Calculated properties

formula & symmetry & theory & remark & mixing energy relative to Nb2Co3Al and Nb2Ni3Al in the P63/mmc structure [meV/atom] \\
\hline
Nb4Co3Ni3Al2 & Pm & BEEF-vdW & doubtful: the cell and its end members may not have kept one structure & -5.966 \\